Simulation summary

r²SCAN+rVV10 gives one Xe atom in a-SiCN:H (39 at.% H, Si<sub>36</sub>N<sub>22</sub>C<sub>28</sub>H<sub>54</sub>) (at one cell's lowest site, centred 2.06 Å from the nearest atom of the undisturbed glass, closest contact Xe to H 2.90 Å, at rest) (remark: the glass is a bond-switching model) a highest harmonic normal-mode frequency of the gas species with the glass network fixed of 60 cm⁻¹, a 2nd highest harmonic frequency of the guest (host atoms fixed) of 50 cm⁻¹ and a 3rd highest harmonic eigenfrequency of the guest with the glass immobilised of 50 cm⁻¹. r²SCAN+rVV10 predicts that one NO molecule in hydrogenated amorphous silicon, with 10% H (modelled as H12Si108) (at one cell's bottleneck, centred 1.35 Å from the nearest atom of the undisturbed glass, closest contact O to H 2.09 Å, at the transition state) (remark: a learned potential made the glass; the search can miss sites where the gas takes an electron or reacts; for the intact gas, which may also react with the glass; the gas reacts beyond the saddle) has a highest harmonic normal-mode frequency of the gas species with the glass network fixed of 1790 cm⁻¹, a 2nd highest harmonic frequency of the guest (host atoms fixed) of 270 cm⁻¹, a 3rd highest harmonic eigenfrequency of the guest with the glass immobilised of 190 cm⁻¹, a 4th highest harmonic frequency of the guest (host atoms fixed) of 160 cm⁻¹ and a 5th highest harmonic frequency of the guest (host atoms fixed) of 150 cm⁻¹. r²SCAN+rVV10 predicts that one HF molecule in porous organosilica glass (SiCOH) with Me/Si = 2/3 (simulation cell: Si<sub>27</sub>C<sub>18</sub>O<sub>45</sub>H<sub>54</sub>) (at one cell's bottleneck, centred 2.26 Å from the nearest atom of the undisturbed glass, closest contact H to H 2.10 Å, at the transition state) (remark: the glass is a bond-switching model; one of the path's saddles is unconfirmed, so the barrier may be too low; a lower path may be missing) has a highest harmonic normal-mode frequency of the gas species with the glass network fixed of 3960 cm⁻¹, a 2nd highest harmonic frequency of the guest (host atoms fixed) of 320 cm⁻¹, a 3rd highest harmonic eigenfrequency of the guest with the glass immobilised of 130 cm⁻¹, a 4th highest harmonic frequency of the guest (host atoms fixed) of 100 cm⁻¹ and a 5th highest harmonic frequency of the guest (host atoms fixed) of 50 cm⁻¹. r²SCAN+rVV10 predicts that one CH4 molecule in phosphosilicate glass with one P to eight Si (modelled as Si32P4O74) (at one cell's bottleneck, centred 2.08 Å from the nearest atom of the undisturbed glass, closest contact H to O 2.08 Å, at the transition state) (remark: the glass is a bond-switching model) has a 7th highest harmonic frequency of the guest (host atoms fixed) of 1350 cm⁻¹, a 8th highest harmonic frequency of the guest (host atoms fixed) of 1340 cm⁻¹, a 9th highest harmonic frequency of the guest (host atoms fixed) of 1340 cm⁻¹, a 10th highest harmonic frequency of the guest (host atoms fixed) of 510 cm⁻¹, a 11th highest harmonic frequency of the guest (host atoms fixed) of 430 cm⁻¹ and a 12th highest harmonic frequency of the guest (host atoms fixed) of 340 cm⁻¹. r²SCAN+rVV10 predicts that one CO molecule in organosilicate glass (SiCOH) with CH3/Si = 1 (Si<sub>22</sub>C<sub>22</sub>O<sub>33</sub>H<sub>66</sub> model) (at one cell's bottleneck, centred 1.76 Å from the nearest atom of the undisturbed glass, closest contact O to H 2.34 Å, at the transition state) (remark: the glass is a bond-switching model) has a highest harmonic normal-mode frequency of the gas species with the glass network fixed of 2150 cm⁻¹, a 2nd highest harmonic frequency of the guest (host atoms fixed) of 200 cm⁻¹, a 3rd highest harmonic eigenfrequency of the guest with the glass immobilised of 180 cm⁻¹, a 4th highest harmonic frequency of the guest (host atoms fixed) of 130 cm⁻¹ and a 5th highest harmonic frequency of the guest (host atoms fixed) of 110 cm⁻¹. r²SCAN+rVV10 predicts that one CO molecule in amorphous SiOCN with 11% H (modelled as Si40O40N18C10H14) (at one cell's lowest site, centred 3.03 Å from the nearest atom of the undisturbed glass, closest contact O to H 2.67 Å, at rest) (remark: the glass is a bond-switching model; for the intact gas, which may also react with the glass) has a highest harmonic normal-mode frequency of the gas species with the glass network fixed of 2190 cm⁻¹, a 2nd highest harmonic frequency of the guest (host atoms fixed) of 110 cm⁻¹, a 3rd highest harmonic eigenfrequency of the guest with the glass immobilised of 90 cm⁻¹, a 4th highest harmonic frequency of the guest (host atoms fixed) of 60 cm⁻¹, a 5th highest harmonic frequency of the guest (host atoms fixed) of 60 cm⁻¹ and a 6th highest harmonic frequency of the guest (host atoms fixed) of 50 cm⁻¹. r²SCAN+rVV10 predicts that one H2O molecule in borophosphosilicate glass with three B and two P to 14 Si (modelled as Si28B6P4O75) (at one cell's bottleneck, in a ring of 6 Si, 1 B, 1 P and 8 O atoms, centred 2.13 Å from the nearest atom of the undisturbed glass, closest contact H to O 1.77 Å, at the transition state) (remark: the glass is a bond-switching model; a lower path may be missing) has a 7th highest harmonic frequency of the guest (host atoms fixed) of 310 cm⁻¹ and a 8th highest harmonic frequency of the guest (host atoms fixed) of 270 cm⁻¹. r²SCAN+rVV10 predicts that one Xe atom in amorphous silicon oxycarbide with 9% C and no H (modelled as Si42C10O64) (at one cell's lowest site, centred 3.45 Å from the nearest atom of the undisturbed glass, closest contact Xe to O 3.46 Å, at rest) (remark: the glass is a bond-switching model) has a highest harmonic normal-mode frequency of the gas species with the glass network fixed of 50 cm⁻¹, a 2nd highest harmonic frequency of the guest (host atoms fixed) of 40 cm⁻¹ and a 3rd highest harmonic eigenfrequency of the guest with the glass immobilised of 20 cm⁻¹. r²SCAN+rVV10 predicts that one H2O molecule in amorphous HfSiO4 (at one cell's bottleneck, in a ring of 2 Hf, 5 Si and 7 O atoms, centred 1.46 Å from the nearest atom of the undisturbed glass, closest contact H to O 1.60 Å, at the transition state) (remark: a learned potential made the glass; for the intact gas, which may also react with the glass; a lower path may be missing) has a highest harmonic normal-mode frequency of the gas species with the glass network fixed of 3740 cm⁻¹, a 2nd highest harmonic frequency of the guest (host atoms fixed) of 3310 cm⁻¹, a 3rd highest harmonic eigenfrequency of the guest with the glass immobilised of 1640 cm⁻¹, a 4th highest harmonic frequency of the guest (host atoms fixed) of 980 cm⁻¹, a 5th highest harmonic frequency of the guest (host atoms fixed) of 690 cm⁻¹ and a 6th highest harmonic frequency of the guest (host atoms fixed) of 450 cm⁻¹. r²SCAN+rVV10 gives one H2O molecule in amorphous Ta2O5 (at one cell's lowest site, centred 2.3 Å from the nearest atom of the undisturbed glass, closest contact H to O 1.75 Å, at rest) (remark: a learned potential made the glass; for the intact gas, which may also react with the glass) a highest harmonic normal-mode frequency of the gas species with the glass network fixed of 3390 cm⁻¹, a 2nd highest harmonic frequency of the guest (host atoms fixed) of 3280 cm⁻¹, a 3rd highest harmonic eigenfrequency of the guest with the glass immobilised of 1580 cm⁻¹, a 4th highest harmonic frequency of the guest (host atoms fixed) of 880 cm⁻¹, a 5th highest harmonic frequency of the guest (host atoms fixed) of 730 cm⁻¹ and a 6th highest harmonic frequency of the guest (host atoms fixed) of 560 cm⁻¹. r²SCAN+rVV10 gives one HF molecule in fluorosilicate glass (SiOF) with 7% F (modelled as Si36F8O68) (at one cell's lowest site, centred 2.65 Å from the nearest atom of the undisturbed glass, closest contact H to O 1.71 Å, at rest) (remark: the glass is a bond-switching model) a highest harmonic normal-mode frequency of the gas species with the glass network fixed of 3610 cm⁻¹, a 2nd highest harmonic frequency of the guest (host atoms fixed) of 740 cm⁻¹, a 3rd highest harmonic eigenfrequency of the guest with the glass immobilised of 600 cm⁻¹, a 4th highest harmonic frequency of the guest (host atoms fixed) of 170 cm⁻¹, a 5th highest harmonic frequency of the guest (host atoms fixed) of 90 cm⁻¹ and a 6th highest harmonic frequency of the guest (host atoms fixed) of 80 cm⁻¹. r²SCAN+rVV10 predicts that one HF molecule in C<sub>96</sub>H<sub>54</sub> model of a-C:H at 36 at% H (at one cell's lowest site, centred 2.38 Å from the nearest atom of the undisturbed glass, closest contact H to C 2.12 Å, at rest) (remark: the glass is a bond-switching model) has a highest harmonic normal-mode frequency of the gas species with the glass network fixed of 3400 cm⁻¹, a 2nd highest harmonic frequency of the guest (host atoms fixed) of 700 cm⁻¹, a 3rd highest harmonic eigenfrequency of the guest with the glass immobilised of 500 cm⁻¹, a 4th highest harmonic frequency of the guest (host atoms fixed) of 150 cm⁻¹, a 5th highest harmonic frequency of the guest (host atoms fixed) of 130 cm⁻¹ and a 6th highest harmonic frequency of the guest (host atoms fixed) of 70 cm⁻¹.